First-principles data

Within r2SCAN+rVV10, silver orthoborate (P63/mmc, no. 194) is found to have an ε′(633 nm) of 5.1 and an imaginary part of the dielectric constant at a wavelength of 633 nm of 1.6.